Calculated properties

1. Ba6Sb3O in Cmc21: r2SCAN+rVV10 volume 43.7 Å³ per atom
2. YNiIn₂(130) surface in Cmcm, No. 63, nonmagnetic calculation: r²SCAN surface energy 1.10 J/m²
3. Ti₃Pt₂Zn(01-12) surface in P-3m1, No. 164: r²SCAN work function 4.05 eV
4. magnesium carbodiimide in R-3m, No. 166: r²SCAN lattice thermal conductivity along a at 300 K by the Boltzmann equation in r2SCAN 23.76 W/(m K), lattice thermal conductivity along b at 300 K by the Boltzmann equation in r2SCAN 23.76 W/(m K), lattice thermal conductivity along c at 300 K by the Boltzmann equation in r2SCAN 28.91 W/(m K), free path beyond which half of the heat is carried at 300 K by the Boltzmann equation in r2SCAN 23.3 nm, mean lattice thermal conductivity with one isotope of each element at 300 K by the Boltzmann equation in r2SCAN 26.41 W/(m K), share of the heat-carrying phonons' scattering that is by four-phonon collisions at 300 K by the Boltzmann equation in r2SCAN 25.3 %